Computed values

Crystal; System; Functional; Remark; ⁶⁷Zn NQCC (C_Q) [MHz]; Electric field gradient asymmetry parameter
amorphous InGaZnO4 of low density (4.75 g/cm³); "Zn atom (neighbours O at 1.81, 1.86 and 2.03 Å; nearest metal In at 3.13 Å; 2.93 Å from the defect) at an O vacancy (charge +2; the missing O was bonded to 2 In, 1 Ga and 1 Zn; nearest metals Ga at 2.1 Å, In at 2.2 Å, In at 2.7 Å, Zn at 2.9 Å and Ga at 3.1 Å)"; r²SCAN; "such values missed their lab check; a learned potential made the glass; includes a lasting rearrangement of the glass; the sign means little, as η is near 1"; 48.1; 0.96